A Ga atom (bonded to 5 O at 1.83 to 2.15 Å) in amorphous InGaZnO4 of low density (5.24 g/cm³) (defect-free, quenched sample 7) was studied in LAK on r2SCAN geometries (remark: such values missed their lab check; a learned potential made the glass), where its gallium-71 quadrupolar coupling C_Q equals -12.9 MHz.

A Ga atom (bonded to 4 O; 3.41 Å from the defect) at interstitial H (charge -1; as a hydroxyl; nearest metals In at 2.7 Å, In at 2.8 Å, In at 2.8 Å, Ga at 2.9 Å and Zn at 3.3 Å) in amorphous In-Ga-Zn oxide (In:Ga:Zn = 3:1:2) was studied in HSE06 on r2SCAN geometries (remark: such values missed their lab check; a learned potential made the glass; it may ionize in a larger cell; metals trap two of the electrons, and in HSE06 such forms are almost never as stable as charge +1), where its gallium-71 quadrupolar coupling C_Q equals -13.0 MHz.

A Ga atom (bonded to 5 O at 1.85 to 2.24 Å) in Ga<sub>2</sub>O<sub>3</sub> in the amorphous phase (defect-free, quenched sample 4) was studied in HSE06 on r2SCAN geometries (remark: such values missed their lab check; a learned potential made the glass), where its gallium-71 quadrupolar coupling C_Q equals 14.7 MHz.

Within HSE06 on r2SCAN geometries, a Ga atom (bonded to 5 O; to 4 O without the defect; 2.48 Å from the defect) at interstitial H (charge -1; as a hydroxyl; nearest metals Ga at 2.4 Å, Ga at 2.5 Å, Zn at 2.6 Å, Zn at 2.7 Å and In at 2.8 Å) in amorphous multicomponent oxide with In, Ga and Zn cations in a mole ratio of 1:3:2 (remark: such values missed their lab check; a learned potential made the glass; metals trap two of the electrons, and in HSE06 such forms are almost never as stable as charge +1) is found to have a gallium-71 quadrupolar coupling C_Q of 21.1 MHz.